Ti5SiSb2 (space group I4/mcm) / DFT (PBE) / mass per unit volume 6.08 g/cm³ / ΔE vs. competing phases -52 meV per atom / cohesive energy of the solid 5.18 eV/atom / total density of states (TDOS) at E$_F$ 0.90 per eV per atom